* orthorhombic Y2MgAl2 [No. 65]: DFT (r2SCAN) modulus of rigidity (G) 42.6 GPa, modulus of elasticity 103 GPa, Poisson's ratio 0.20, ρ 3.54 g cm⁻³, K 56.8 GPa, universal elastic anisotropy index 0.98
* tetragonal Ba2Pt4Sb3As [No. 115]: DFT (r2SCAN) density of states at the Fermi energy 0.55 per eV per atom
* perovskite CaTcO3: hybrid DFT (HSE06) calculated VBM–CBM gap 2.59 eV
* monoclinic Sc6As3P2Te [No. 12]: DFT (r2SCAN) ε2^inter(0.5 eV) 1.5, ε2^inter(0.75 eV) 1.7, ε2^inter(1 eV) 4.3, ε2^inter(1.25 eV) 8.5, ε2^inter(1.5 eV) 9.9, ε2^inter(2 eV) 12
* Mg2WRh3 [P4/mmm]: DFT (r2SCAN) plasma energy 5.90 eV, vF,rms 5.58 ×10⁵ m/s, bulk resistivity × electron mean free path 8.42 ×10⁻¹⁶ Ω m², ħω_p,min 5.58 eV, maximum Drude plasma frequency 6.05 eV, ρ0λ along the best axis 7.92 ×10⁻¹⁶ Ω m²
* La2Au4Ga3Ge [P-4m2]: DFT (r2SCAN) Fermi-level DOS projected onto La 5d orbitals (per eV per La atom) 0.82, Fermi-level DOS projected onto La 4f orbitals (per eV per La atom) 0.12, Fermi-level DOS projected onto Au 5d orbitals (per eV per Au atom) 0.11, Fermi-level DOS projected onto Ga 4s orbitals (per eV per Ga atom) 0.059, Fermi-level DOS projected onto Ga 4p orbitals (per eV per Ga atom) 0.47, Fermi-level DOS projected onto Ge 4s orbitals (per eV per Ge atom) 0.058
* orthorhombic BaLuCuS3 [No. 63]: DFT (r2SCAN) electron density-of-states effective mass 0.62 m_e, electron effective density of states (Nc) at 300 K 1.2e+19 cm⁻³, energy of the next conduction band above the lowest one 0.56 eV, hole eff. mass 0.95 m_e, effective hole mass for density of states calculations 1.1 m_e, Nv at 300 K 2.7e+19 cm⁻³
* Cs3WH7 [Fmm2]: r2SCAN shifted to the HSE06 gap calculated onset–gap separation (E_onset − E_gap) 0.23 eV, threshold energy for direct absorption of 10 per micrometer 4.15 eV, absorption coefficient at 589 nm from direct transitions 0.00 per μm, maximum theoretical PV efficiency for a 0.5-micrometer-thick absorber (direct absorption only) 4.1 %